First-principles data

We ran DFT-PBEsol on Rb$_2$KNa$_3$F$_6$ (C2, No. 5) (remark: doubtful: the cell and its end members may not have kept one structure) and found that its formation energy referenced to the Immm phases of RbNa$_2$F$_3$ and RbK$_2$F$_3$ is 13.69 meV atom⁻¹.